DFT results

Crystal, Case, Method, Remark, "ΔΔE_TS (covered − clean, each vs. gas phase) [eV]"
the reaction N2H4* + Cl* → NH2NH* + HCl* on Mo(321) precovered with 7.2 Cl per nm², 1.11 nm² cell, optB88-vdW//rev-vdW-DF2, "the same calculation in rev-vdW-DF2 missed its lab check on clean surfaces' barriers; the barrier may be too high, as the path starts above the reactants' lowest state; it binds differently on the clean surface; the clean surface's value is doubtful", 0.59
H2O* dissociation to OH* and H* on Ru(0001) with 1.9 preadsorbed methylcyclopentadienyl groups per nm², surface cell area 1.59 nm², rev-vdW-DF2, this method missed its lab check on clean surfaces' barriers; the clean surface's cell may differ in width, -0.07
reaction N2H4* → 2 NH2* on Rh(211) precovered with 1.7 hfac per nm², "1.78 nm² cell, hfac: hexafluoroacetylacetonate", RPBE//rev-vdW-DF2, the layer has a lower arrangement that the search missed; the search may have missed a lower arrangement of the layer; the clean surface's cell may differ in width, -0.30
reaction Ir(C2H4)2(acac)* → Ir(C2H4)2* + acac* on Ir(211) precovered with 7.7 CO per nm², "1.82 nm² cell, acac: acetylacetonate", rev-vdW-DF2, "this method missed its lab check on clean surfaces' barriers; the barrier may be too high, as the path starts above the reactants' lowest state; DFT didn't follow the whole path; it binds differently on the clean surface", 2.63